[hybrid DFT (HSE06)] ceria (CeO2) in Fm-3m, Pb on Ce's site: distance from the Pb atom to its nearest neighbour, O (charge 0) = 2.31 Å, displacement of the Pb atom from the lattice site (charge 0) = 0.00 Å, distance from the Pb atom to its nearest neighbour, O (charge -2) = 2.53 Å, displacement of the Pb atom from the lattice site (charge -2) = 0.00 Å